{"formula": "Si(111) with one H on each top Si atom", "case": "etch step (*Si)2SiBr2 + Br(g) → (*Si)SiBr3 + *Si• (Br• breaking the Si-Si back bond; once the site has reacted with 1 HBr), cell area 1.15 nm²", "xc": "r2SCAN+rVV10", "remark": "this method missed its lab check on barriers; its electronic state is in doubt; semilocal DFT tends to lower or remove radicals' barriers; the path was followed in a higher electronic state; the saddle covers only a later part of the step", "energy barrier from the start of the reaction path [eV]": 0.00, "overall activation barrier (maximum energy increase from any state to a subsequent one) [eV]": 0.00}
{"formula": "amorphous SiO2 with 4.1 OH per nm²", "case": "etch step (*O)3SiF + CF4(g) → (*O)2SiF2 + *OCF3 (CF4 breaking the Si-O back bond), at the Si that starts bonded to F at 1.56, O at 1.61, O at 1.62 and O at 1.63 Å, whose 1.63 Å bond breaks, 1.45 nm² cell", "xc": "HSE06-D3(BJ)//r2SCAN+rVV10 with a CCSD(T) cluster correction", "remark": "r2SCAN+rVV10 missed its lab check on barriers; one patch of a glass that a learned potential made; one site of one small amorphous model; the surface is metastable, as it has a lower form", "activation energy from the adsorbed state [eV]": 3.32, "TS energy relative to isolated reactants [eV]": 2.81, "Ea,rev [eV]": 4.45, "overall reaction barrier, taken as the greatest climb from any state to one after it [eV]": 3.32}
{"formula": "bare Co(0001)", "case": "reaction C4H9S* → C4H8 + SH* at a full inhibitor layer of butanethiol (bound by BuSH → C4H9S* + ½ H2; 6.1 per nm²), 1.47 nm² cell", "xc": "optB88-vdW//r2SCAN+rVV10", "remark": "r2SCAN+rVV10 missed its lab check on layers' densities and losses; a higher saddle may lie on the way", "ΔE‡ [eV]": 2.09}
{"formula": "β-phase Si3N4(0001) with surface group densities of 6.0 nm⁻² (NH2) and 6.0 nm⁻² (NH)", "case": "reaction N-H* + Mo(NtBu)2(NMe2)2 → N-Mo(NtBu)2(NMe2)* + HNMe2 (first ligand exchange), surface supercell of 1.50 nm²", "xc": "RPBE//r2SCAN+rVV10", "remark": "r2SCAN+rVV10 missed its lab check on barriers", "activation energy from the adsorbed state [eV]": 2.09, "ETS relative to separated reactants [eV]": 2.63, "reverse activation energy from the adsorbed products [eV]": 0.57}